Task: estimate the PBEsol result for L12 Ir₃U.
Answer: c44 146.1 GPa, νH 0.302, polycrystalline longitudinal sound velocity 4.777 km s⁻¹, transverse elastic wave velocity in the polycrystal 2.545 km s⁻¹ and Debye temperature ΘD from the average sound velocity 335.9 K
Experimentally, it has a Debye temperature of 293 K (AuCu3 type, polycrystal, calorimetric, low-temperature specific heat).

Q: What does r2SCAN give for Ga₂Te₅ (I4/m, #87) (ε_[100] = +1%, uniaxial) (remark: doubtful)?
A: The hole effective mass mh* harmonically averaged over directions is 0.484 mₑ.